Calculated properties

formula & space group & functional & result \\
\hline
Y6NiI10 & P-1 & r2SCAN+rVV10 & energy separation between the two highest valence bands 0.07 eV \\
Ti$_{6}$SiC$_{4}$ & Cmcm, orthorhombic & r²SCAN & elastic tensor component C$_{11}$ 403 GPa; elastic tensor component C$_{12}$ 122 GPa; elastic tensor component C$_{13}$ 110 GPa; elastic tensor component C$_{22}$ 378 GPa; elastic tensor component C$_{23}$ 116 GPa; elastic tensor component C$_{33}$ 366 GPa \\